r2SCAN predicts that LaSn (space group Cmcm, orthorhombic) has a volume of 32 Å³/atom. PBEsol predicts that MgPbSe2 (space group R3m, rhombohedral) has a volume of 24 Å³/atom. PBEsol predicts that CaCuAs (space group P-62m) has a volume of 18 Å³/atom. r2SCAN predicts that ZrTa2N (space group P4/nmm) has a volume of 15 Å³/atom.